compound	theory	remark	0 K thermochemical limit for the reaction [eV]
gas-phase dissociative electron attachment e⁻ + GeEt3 → GeEt2 + C2H5⁻	r2SCAN-D4//ωB97X-D3(BJ)	not checked against measurements	2.34
gas-phase dissociative electron attachment e⁻ + GaH(OMe) → GaH⁻ + OCH3	B2GP-PLYP-D3(BJ)//ωB97X-D3(BJ)	not checked against measurements	2.35
dipolar dissociation (DD) channel e⁻ + TiF(NH2) → [NH2]⁻ + [TiF]⁺ + e⁻ (gas phase)	B2GP-PLYP-D3(BJ)//ωB97X-D3(BJ)	not checked against measurements	10.29
gas-phase electron-impact dissociative ionization e + SnCl(NH2) → SnCl⁺ + NH2 + 2e	r2SCAN-D4//ωB97X-D3(BJ)	not checked against measurements	10.39